Q: What does r²SCAN give for Ti$_{3}$VFe$_{4}$Sb$_{4}$ (P-43m, No. 215)?
A: The volume that the moments add is 5.80 % and the magnetic deformation is 1.11 %.